Simulation summary

(0 0 1) Y4RhPt3 surface in Pmm2, outermost layer Y, subsurface Rh by r2SCAN meta-GGA -> work function 3.15 eV
Y3ONS2 in C2/m, V_Y, site 4i at 0.2 0 0.67 by DD-RSH-CAM -> trap level E_t − E_v (−2/−3) 2.42 eV, trap depth E_c − E_t (−2/−3) 1.39 eV
Cu2In2Te3S in C2, Mg on Cu's site by HSE06 hybrid DFT -> trap level E_t − E_v (+1/0) 0.99 eV, trap depth E_c − E_t (+1/0) 0.00 eV
monoclinic hafnium oxide, V_O–Al_Hf center by PBE0 -> trap level E_t − E_v (+2/+1) 0.91 eV, trap level E_t − E_v (+1/0) 4.66 eV, trap level E_t − E_v (0/−1) 4.96 eV, trap level E_t − E_v (−1/−2) 5.99 eV
(11-21) ErCuSn surface in P63/mmc, outermost layer a half-occupied layer of Er, subsurface CuSn by r2SCAN meta-GGA -> work function 3.84 eV
MoNi4 in I4/m, (101) surface, ending in Ni over Ni and Mo by r2SCAN meta-GGA -> work function 4.73 eV
(0001) Ba3SrNb2O9 surface in P63/m, outermost layer a half-occupied layer of Sr, subsurface 3 O by r2SCAN meta-GGA -> outward shift δz of outer Sr atoms with respect to mid-slab -0.25 Å
beta-silicon nitride in P63/m, Mg_Si–Mg_Si center by HSE06 hybrid DFT (remark: the host may rearrange around Mg_Si–Mg_Si(0); the host may rearrange around Mg_Si–Mg_Si(-1)) -> trap level E_t − E_v (0/−1) 1.12 eV, trap depth E_c − E_t (0/−1) 4.65 eV
4H-silicon carbide, Cd_C, site 2b at 1/3 2/3 0.44, in the growth that favours it most by r²SCAN with HSE06 band edges (remark: further charges may be stable) -> formation energy E_f of the defect with charge +4 for a Fermi level at the top of the valence band 4.33 eV, formation energy E_f of the defect with charge +3 for a Fermi level at the top of the valence band 4.88 eV, formation energy E_f of the defect with charge +2 for a Fermi level at the top of the valence band 5.98 eV, formation energy E_f of the defect with charge +1 for a Fermi level at the top of the valence band 7.54 eV, formation energy E_f of the defect with charge 0 for a Fermi level at the top of the valence band 9.51 eV, formation energy E_f of the defect with charge -1 for a Fermi level at the top of the valence band 12.27 eV
(1 0 2) chalcopyrite CuBSe2 surface, outermost layer Se, subsurface Cu2B2Se2, from the bulk band edges by r2SCAN meta-GGA -> ionization potential 5.02 eV
niocalite Ca7NbSi4O17F, Al_Si, site 2a at 0.03 0.43 0.45 by HSE06 hybrid DFT -> trap level E_t − E_v (0/−1) 1.01 eV, trap depth E_c − E_t (0/−1) 4.58 eV
(1 0 0) Ba2Sr2Bi2O surface in I4/mmm, outermost layer Ba2Sr2Bi2O, subsurface Ba2Sr2Bi2O by r²SCAN+rVV10 -> direction-averaged surface stress (tensile positive) 0.6 N/m